La2Zn2GeSn (P-6m2) | PBEsol | density of states within about 0.2 eV of the Fermi energy: 0.769 states/eV per atom | arithmetic mean of the Voigt and Reuss shear moduli: 49.48 GPa | Hill Young's modulus E_H: 121.2 GPa | elastic modulus C11: 156.2 GPa | elastic modulus C12: 48.94 GPa | elastic modulus C13: 43.61 GPa
SrNiRuGe2 (I-4m2) | AM05 | density of states within about 0.2 eV of the Fermi energy: 0.385 states/eV per atom
V2W2CN (I-4m2), using the Ti2W2CN cell parameters | r²SCAN | density of states within about 0.2 eV of the Fermi energy: 0.660 states/eV per atom | ħω_p (directional average): 3.602 eV | in-plane Drude plasma frequency: 3.627 eV | bare c-axis plasma frequency ω_p,c: 3.551 eV | mean ρ_0 × λ over crystal directions: 12.23 10⁻¹⁶ Ω m² | product of resistivity and electron mean free path in the ab plane: 12.75 10⁻¹⁶ Ω m²
HfVWSi6 (Fmm2) | HSE06 | density of states within about 0.2 eV of the Fermi energy: 0.182 states/eV per atom
hafnium lead carbide MAX phase, ε_biax = -1.5% in the (0001) plane | HSE06 | density of states within about 0.2 eV of the Fermi energy: 0.342 states/eV per atom | strain energy per atom: 8.270 meV per atom | average of the two in-plane principal stresses (tension taken as positive): -4.967 GPa
V2CSe2 (R-3m), using the Nb2CSe2 cell parameters | HSE12s | density of states within about 0.2 eV of the Fermi energy: 0.364 states/eV per atom
HfScZn2 (Fm-3m), using the HfTiZn2 cell parameters | PBEsol | density of states within about 0.2 eV of the Fermi energy: 0.902 states/eV per atom | average band velocity magnitude at E_F: 2.541 10⁵ m/s | ħω_p (directional average): 3.496 eV | mean ρ_0 × λ over crystal directions: 12.49 10⁻¹⁶ Ω m²
Mg2YAg (F-43m) | PBEsol | density of states within about 0.2 eV of the Fermi energy: 0.599 states/eV per atom | average band velocity magnitude at E_F: 4.122 10⁵ m/s | arithmetic mean of the Voigt and Reuss shear moduli: 25.48 GPa | Hill Young's modulus E_H: 66.42 GPa | elastic modulus C11: 74.00 GPa | elastic modulus C12: 47.51 GPa
Nb2NiSi2 (Immm) | MS-PBEl | density of states within about 0.2 eV of the Fermi energy: 0.274 states/eV per atom
Ba2MgIn3 (Cm), ε_biax = +1.5% in the (001) plane | r2SCAN+SOC | density of states within about 0.2 eV of the Fermi energy: 0.491 states/eV per atom
Sn3Se4Te2 (P3m1), external pressure of 3 GPa | rVV10 (remark: doubtful: it relaxed to a cell whose proportions differ from the given one's by over 8%) | density of states within about 0.2 eV of the Fermi energy: 0.475 states/eV per atom
CsCl-type RhIn, +1.6% biaxial strain in (110), no Poisson relaxation | r²SCAN | density of states within about 0.2 eV of the Fermi energy: 0.593 states/eV per atom | average band velocity magnitude at E_F: 4.112 10⁵ m/s | strain energy per atom: 9.500 meV per atom | average of the two in-plane principal stresses (tension taken as positive): 5.483 GPa
Y3Co2Ga (P4/mmm), -2.25% biaxial strain in the (001) plane | HSE06 | density of states within about 0.2 eV of the Fermi energy: 0.400 states/eV per atom | spin polarization P close to the Fermi level: 6.67 % | largest single-site spin moment (m_max): 1.644 μ_B | strain energy per atom: 9.272 meV per atom | average of the two in-plane principal stresses (tension taken as positive): -3.022 GPa
ZrNb3C2N2 (P3m1), on the lattice of TaNb3C2N2 | vdW-DF-cx | density of states within about 0.2 eV of the Fermi energy: 0.600 states/eV per atom
CdCuOS (P4/nmm), ε_biax = +1.5% in the (100) plane | optB88-vdW | density of states within about 0.2 eV of the Fermi energy: 0.333 states/eV per atom | strain energy per atom: 1.774 meV per atom | average of the two in-plane principal stresses (tension taken as positive): 1.253 GPa
PdAg7 (Fm-3m) | MS-PBEl | density of states within about 0.2 eV of the Fermi energy: 0.241 states/eV per atom